{"formula": "tetragonal Ni4Cu4Zn", "sg": "#139", "case": "(001) slab, 7.1 Å slab", "xc": "HSE", "WF [eV]": 4.66}
{"formula": "hexagonal AgIn", "sg": "#191", "case": "Ag_In^× (site 1 of 2), supercell of 36 atoms", "xc": "GGA-PBEsol", "DOS within ~0.4 eV of E_F [states/eV per atom]": 0.349}
{"formula": "BaSn2Ge2", "sg": "I4/mmm", "xc": "mBEEF", "DOS within ~0.2 eV of E_F [states/eV per atom]": 0.383}
{"formula": "monoclinic BiTeO3I", "sg": "#14", "case": "Pb_Bi, substitution level 1/4", "xc": "GGA-PBEsol", "theoretical largest energy gap near the Fermi level [eV]": 2.121, "theoretical HOMO-LUMO energy gap ΔE_HL [eV]": 0.000}
{"formula": "orthorhombic Sr2Pt4Ga3As", "sg": "#21", "case": "Co_Pt (site 1 of 3), substitution level 1/12", "xc": "r²SCAN", "c lattice constant [angstrom]": 9.919, "⟨d⟩ from the doped site to its 4 NNs [angstrom]": 2.465, "per-atom volume change ΔV/V_0 [%]": -0.543}
{"formula": "monoclinic Ti2W2C3", "sg": "#12", "case": "(001) slab, 10.3 Å slab", "xc": "r²SCAN+SOC", "DOS within ~0.2 eV of E_F [states/eV per atom]": 0.430}
{"formula": "Hf5TiMo2N8", "sg": "P2/m", "xc": "PET-OMat-S (machine-learned potential)", "formation energy per atom [eV/atom]": -1.41}
{"formula": "tetragonal La2Ir4InAs3", "sg": "#115", "case": "He_i^×, supercell of 30 atoms", "xc": "GGA-PBEsol", "DOS within ~0.4 eV of E_F [states/eV per atom]": 0.479}
{"formula": "tetragonal MgB2S4", "sg": "#87", "case": "Va_S^×, supercell of 56 atoms", "xc": "r²SCAN", "mean radial displacement of the defect's first coordination shell (positive outward) [angstrom]": -0.233, "maximum change in position of a host atom [angstrom]": 1.008}
{"formula": "tetragonal La4InSnGe4", "sg": "#83", "xc": "r²SCAN", "V/N [Å³/atom]": 26.5}
{"formula": "monoclinic Al6P3As2Sb", "sg": "#8", "case": "Va_Al^× (site 1 of 6), supercell of 36 atoms", "xc": "BLYP", "remark": "doubtful: the moment doesn't fit the electron count, so bands are partly filled on this k-mesh", "cell spin magnetic moment [μ_B]": 0.891, "largest local spin magnetic moment μ_spin [μ_B]": 0.074}
{"formula": "orthorhombic Pb3SnTe4", "sg": "#65", "case": "Va_Te^× (next to 5 Pb and 1 Sn), pure-element reservoirs, 32-atom supercell", "xc": "BLYP", "remark": "doubtful: it includes the strain energy of another functional's geometry", "formation energy E_f [eV]": 1.74}